Calculated properties

formula  space group  system  method  remark  pair binding energy (positive when binding is favorable) [eV]
copper  Fm-3m  complex formed by two interstitial boron atoms, 108-site supercell, 3.96 Å apart, sharing 1 host neighbour, each B beside 6 Cu  RPBE on rescaled r2SCAN geometries  not checked against measurements; the lone B has another site of nearly the same energy; the interaction reaches far, so further shells and periodic images may matter; may not be converged with the k-mesh  0.101